rocksalt HgSe | r2SCAN | net moment: 0.00 μB/atom
CsYSiS4 (P212121) | HSEsol | energy of formation: -1.64 eV/atom
Li3RuO4 (#91) | HSE06 | calculated least direct gap: 2.88 eV
Ni9Bi (P4/mmm) | r2SCAN (remark: the magnetic order is undecided) | largest atomic moment: 0.87 μB | magnetisation: 0.53 T | size of the spin polarisation at Fermi level: 66 % | lead of parallel spins over the best other order: 0.0 meV per magnetic atom
LiNiPt2O6 (#12) | r²SCAN+U | volume: 11.5 Å³/atom
BaV3S6I2 (#150) | r2SCAN | density: 3.44 g/cm³ | energy above competing phases: 40 meV/atom | cohesive energy: 4.29 eV/atom
ScPt2Al (Fm-3m) | PBEsol | calculated band gap: 0.00 eV
Nb9O18I10 (#12), NSP calculation | r²SCAN+rVV10 | density: 4.78 g/cm³ | cohesive energy: 5.57 eV/atom
TbFeSi (#129) | PBE | volume: 17.9 Å³/atom
LaYCu2Ge2 (#164) | r2SCAN | energy of formation: -0.76 eV/atom
NbCoBe4 (#65) | r2SCAN | net moment: 0.00 μB/atom
RbKFe4O7 (#186) | r2SCAN | calculated band gap: 1.73 eV
BaHfN2 (P4/nmm) | PBE | density: 7.86 g/cm³ | energy above competing phases: -123 meV/atom | cohesive energy: 6.03 eV/atom
PuSnAsP (#129) | PBE | net moment: 1.24 μB/atom
Ti4FeSiSb2 (I4/mcm) | PBE | largest atomic moment: 2.34 μB | magnetisation: 0.00 T | size of the spin polarisation at Fermi level: 0.0 % | lead of parallel spins over the best other order: -11 meV per magnetic atom
LiBeSb (#186) | HSE06 | calculated band gap: 1.33 eV
MnGeN2 (#122), element: Mn | PBEsol+U+V | mean U by linear response: 6.94 eV | mean V to the ligands by linear response: 0.81 eV | d share of the valence-band top by PBEsol+U+V: 19 %
La3Ni2Sn7 (#65) | r2SCAN | volume: 25.0 Å³/atom
MgSO4 (Pmn21) | HSE06 | calculated band gap: 7.81 eV
PrNi2Ge2 (#139) | PBE (remark: 4f moments left out) | net moment: 0.00 μB/atom
BaMg(CO3)2 (#166) | HSE06 | calculated least direct gap: 6.13 eV | density: 3.82 g/cm³ | energy above competing phases: 5 meV/atom; vs measured: BaMg(CO3)2 (norsethite, R32): density = 3.838 g/cm³ (298 K, X-ray)
CsRbSi2 (#15) | HSE06 | calculated least direct gap: 2.00 eV
Tl2Cd3Se4 (#62) | r²SCAN+rVV10 | net moment: 0.00 μB/atom
Cs2BaEuI6 (P21/c) | PBE | energy of formation: -1.68 eV/atom